First-principles data

Compound	Space group	Functional	Remark	B/G ratio	Longitudinal elastic wave velocity (v_l) [km/s]	Transverse sound velocity [km/s]	Average sound speed v_avg [km/s]	Characteristic Debye temperature Θ [K]	Minimum lattice thermal conductivity [W/m·K]
PdPt2Te6 (palladium platinum telluride)	P-31m	r2SCAN+rVV10	metallic, and in good metals electrons carry most of the heat	1.76	3.31	1.88	2.09	214	0.46
CaAgAu intermetallic	C2/m	r2SCAN meta-GGA	metallic, and in good metals electrons carry most of the heat	4.49	3.19	1.32	1.50	158	0.41
Nb4Cr2Si5 (niobium chromium silicide)	Ibam	r2SCAN meta-GGA	metallic, and in good metals electrons carry most of the heat	1.47	7.17	4.28	4.74	579	1.5
Y2Pd2Au intermetallic	P4/mbm	r2SCAN meta-GGA	metallic, and in good metals electrons carry most of the heat	4.15	3.78	1.61	1.82	197	0.51
SrCr3Ti4O12 (strontium chromium titanium oxide)	Im-3	r2SCAN+U	-	1.83	8.76	4.93	5.48	743	2.1
Ti3NiIr2ZnAl2	Amm2	r2SCAN meta-GGA	metallic, and in good metals electrons carry most of the heat	2.23	5.69	3.01	3.37	410	1.1
Cs2LiVO4 (cesium lithium vanadium oxide)	Cmc2_1	r2SCAN meta-GGA	-	2.75	3.37	1.67	1.87	209	0.53
Y6WO12	R-3	r2SCAN meta-GGA	-	2.13	6.56	3.53	3.94	493	1.3
Sr2MgZn3In4 intermetallic	P-4m2	r2SCAN meta-GGA	metallic, and in good metals electrons carry most of the heat	2.04	3.69	2.01	2.24	229	0.51
SrCu2GeS4	P3_221	r2SCAN meta-GGA	-	1.96	5.10	2.81	3.13	340	0.79
Y3Te2Se2	C2/m	r2SCAN+rVV10	metallic, and in good metals electrons carry most of the heat	1.63	4.08	2.37	2.63	254	0.52
Sc8CS3	R-3m	r2SCAN meta-GGA	metallic, and in good metals electrons carry most of the heat	1.65	6.35	3.68	4.08	447	1.0